Simulation summary

rev-vdW-DF2 run on WTiSSe3 (#12) finished: electronic DOS in a window of about ±0.4 eV centered on the Fermi energy = 0.614 states/eV per atom
PBEsol run on ScPtPdCu (#47) finished: calculated density = 11.57 g/cm^3, mean nearest-neighbor separation = 2.713 Å, a = 3.694 Å, unit-cell parameter b = 3.974 Å, lattice parameter c = 4.010 Å, ⟨dNN⟩ (Pd site, 12-fold coordination) = 2.754 Å
r2SCAN run on SrMg3PbN4 (#8), +3% uniaxial strain along [001] finished: a = 12.56 Å, unit-cell parameter b = 3.494 Å, lattice parameter c = 8.860 Å, calculated density = 5.241 g/cm^3, mean nearest-neighbor separation = 2.153 Å, shortest center-to-vertex distance in the N coordination polyhedron = 2.038 Å
HISS run on La4Al2O (#139) finished: average volume per atom = 29.0 Å³ per atom